Computed values

[r²SCAN+rVV10] rhombohedral InGaO2 (R32), (0001) surface plane: E_surf = 0.64 J/m^2
[DFT-r2SCAN] orthorhombic Hg2CdTe2Se (Cmc21): ρ = 7.05 g/cm^3, E_hull (compound itself excluded from the hull) = 37 meV/atom, energy of cohesion = 1.86 eV/atom